{"compound": "Hf2Mn3Ga", "space_group": "P6_3/mmc, hexagonal", "system": "(10-10) face, 8.5 Å film", "method": "HSEsol", "density of states within about 0.2 eV of the Fermi level [states/eV per atom]": 0.465, "spin polarisation near the Fermi level [%]": -15.73, "largest spin moment on one atom [μB]": 4.309}
{"compound": "PtAg3", "space_group": "Pm-3m, cubic", "system": "(311) face, 7.3 Å film", "method": "HSE03", "density of states within about 0.2 eV of the Fermi level [states/eV per atom]": 0.270}
{"compound": "Ir2Ni", "space_group": "Pnma, orthorhombic", "system": "(001) face, 15.8 Å film", "method": "DFT-HSE06", "density of states within about 0.2 eV of the Fermi level [states/eV per atom]": 0.925}
{"compound": "MgTiAu4", "space_group": "P4/mmm, tetragonal", "system": "(110) face, 4.8 Å film", "method": "r2SCAN+SOC", "density of states within about 0.2 eV of the Fermi level [states/eV per atom]": 0.838}
{"compound": "Ti2PBi", "space_group": "P6_3/mmc, hexagonal", "system": "(11-20) face, 3.6 Å film", "method": "DFT-PBEsol", "density of states within about 0.2 eV of the Fermi level [states/eV per atom]": 0.750}
{"compound": "TiV3", "space_group": "Cmcm, orthorhombic", "method": "DFT (LDA)", "density of states within about 0.2 eV of the Fermi level [states/eV per atom]": 1.687}
{"compound": "SrMg2Ag2Sn2", "space_group": "R-3m, rhombohedral", "system": "(10-10) face, 4.1 Å film", "method": "DFT-r2SCAN", "remark": "doubtful", "density of states within about 0.2 eV of the Fermi level [states/eV per atom]": 0.352}
{"compound": "MgPd3Cu2", "system": "(10-10)-oriented slab, about 7 Å thick ({211} on the underlying cubic axes), with Ni for the outermost Cu", "method": "DFT-HSE06", "density of states within about 0.2 eV of the Fermi level [states/eV per atom]": 0.208, "largest spin moment on one atom [μB]": 1.019}